Simulation summary

compound, space group, method, result
Sn5GeSiC, "Pm, No. 6", GGA-PBEsol, ⟨dNN⟩ for Ge 2.542 Å; ⟨dNN⟩ for Sn 2.472 Å
Sn3Si2Ge4C3, "Cm, No. 8", r²SCAN, ⟨dNN⟩ for Ge 2.246 Å; ⟨dNN⟩ for Si 1.890 Å
Ge3Si6C, "Cm, No. 8", r²SCAN, ⟨dNN⟩ for Ge 2.067 Å